Simulation summary

* the gas-phase reaction YCl2(OtBu) → YCl2 + OtBu: a collision-limit estimate on r²SCAN-D4//PBE0-D3(BJ) (remark: not checked against measurements) common logarithm of an upper bound on the high-pressure-limit rate constant in s⁻¹ at 200 °C -34.6, common logarithm of an upper bound on the high-pressure-limit rate constant in s⁻¹ at 300 °C -25.3, common logarithm of an upper bound on the high-pressure-limit rate constant in s⁻¹ at 400 °C -18.8
* gas-phase reaction SiH(OMe)3 → SiH(OMe)2 + OMe: a collision-limit estimate on ωB97M-V//PBE0-D3(BJ) (remark: not checked against measurements) common logarithm of an upper bound on the high-pressure-limit rate constant in s⁻¹ at 200 °C -36.7, common logarithm of an upper bound on the high-pressure-limit rate constant in s⁻¹ at 300 °C -26.9, common logarithm of an upper bound on the high-pressure-limit rate constant in s⁻¹ at 400 °C -20.1
* the gas-phase reaction NbOI3 → NbOI2 + I: a collision-limit estimate on ωB97M(2)//PBE0-D3(BJ) (remark: not checked against measurements) common logarithm of an upper bound on the high-pressure-limit rate constant in s⁻¹ at 200 °C -15.4, common logarithm of an upper bound on the high-pressure-limit rate constant in s⁻¹ at 300 °C -9.7, common logarithm of an upper bound on the high-pressure-limit rate constant in s⁻¹ at 400 °C -5.7
* gas-phase reaction SO2Cl2 → SO2Cl + Cl: a collision-limit estimate on PBE0-D3(BJ) (remark: not checked against measurements) common logarithm of an upper bound on the high-pressure-limit rate constant in s⁻¹ at 200 °C -9.9, common logarithm of an upper bound on the high-pressure-limit rate constant in s⁻¹ at 300 °C -5.1, common logarithm of an upper bound on the high-pressure-limit rate constant in s⁻¹ at 400 °C -1.8
* gas-phase reaction AsI2 → AsI + I: a collision-limit estimate on ωB97M(2)//PBE0-D3(BJ) (remark: not checked against measurements) common logarithm of an upper bound on the high-pressure-limit rate constant in s⁻¹ at 200 °C -5.6, common logarithm of an upper bound on the high-pressure-limit rate constant in s⁻¹ at 300 °C -2.0, common logarithm of an upper bound on the high-pressure-limit rate constant in s⁻¹ at 400 °C 0.6
* gas-phase reaction AlMe2I → AlMe2 + I: a collision-limit estimate on ωB97M-V//PBE0-D3(BJ) (remark: not checked against measurements) common logarithm of an upper bound on the high-pressure-limit rate constant in s⁻¹ at 200 °C -23.6, common logarithm of an upper bound on the high-pressure-limit rate constant in s⁻¹ at 300 °C -16.7, common logarithm of an upper bound on the high-pressure-limit rate constant in s⁻¹ at 400 °C -11.8
* gas-phase reaction MoOCl3 → MoOCl2 + Cl: a collision-limit estimate on ωB97M(2)//PBE0-D3(BJ) (remark: not checked against measurements) common logarithm of an upper bound on the high-pressure-limit rate constant in s⁻¹ at 200 °C -19.3, common logarithm of an upper bound on the high-pressure-limit rate constant in s⁻¹ at 300 °C -13.0, common logarithm of an upper bound on the high-pressure-limit rate constant in s⁻¹ at 400 °C -8.6
* gas-phase reaction MgCpF → MgCp + F: a collision-limit estimate on ωB97M-V//PBE0-D3(BJ) (remark: not checked against measurements) common logarithm of an upper bound on the high-pressure-limit rate constant in s⁻¹ at 200 °C -48.8, common logarithm of an upper bound on the high-pressure-limit rate constant in s⁻¹ at 300 °C -37.4, common logarithm of an upper bound on the high-pressure-limit rate constant in s⁻¹ at 400 °C -29.3